Within hybrid DFT (HSE06), the Cuᵢ–Sr_Hf pair in monoclinic HfO₂ (charge +2, spin 1/2, about C1 symmetry, nucleus: Hf with 7 O at 2.02 to 2.29 Å, 3.93 Å from the atom with the most spin) is found to have a net spin on the atom (in its Voronoi cell) of 0.005 electrons, a net p spin on the atom (in its PAW sphere) of 0.001 electrons and a net d spin on the atom (in its PAW sphere) of 0.003 electrons. Within r²SCAN + harmonic transition-state theory, F interstitial migration in tetragonal Ta₄N₃ [I4/mmm] (kick-out of N by F en route, slow direction, weak anisotropy) (remark: not checked against measurements) is found to have a log10 of the diffusivity in m²/s (100 °C) of -40.5, a log10 of the diffusivity in m²/s (400 °C) of -25.5, a log10 of the diffusivity in m²/s (800 °C) of -18.6, an activation energy of diffusion (Arrhenius slope at 400 °C) of 2.49 eV and a log10 of the diffusion prefactor D0 in m²/s (400 °C) of -6.9.